{"compound": "ω-Ti", "method": "MEAM (force field)", "structural energy difference ΔE relative to the hcp phase [meV/atom]": 60.98}